DFT results

r2SCAN meta-GGA run on cubic Th3P4 (I-43d) finished: lattice thermal conductivity along the c axis at 600 K (BTE, r2SCAN) = 2.18 W m⁻¹ K⁻¹